Simulation summary

AgSr2Ge2 (C2/m) | MACE-MPA-0 (machine-learned potential) | mean atomic volume 27 Å^3/atom
BaLa2ZnO5 (I4/mcm), Au substituting for Zn, 1 in 4 | MACE-MPA-0+D3(BJ) (machine-learned potential) | substitution energy 3.6 eV
SnRuLa3 (P21/m) | DFT-r2SCAN (remark: doubtful: it includes the strain energy of another functional's geometry) | formation energy -0.6 eV/atom
ZnSnO2 (Pm) | DFT-HSE06 | theoretical width of the largest electronic gap close to E_F 1.898 eV | theoretical E_gap (HOMO-LUMO) 1.898 eV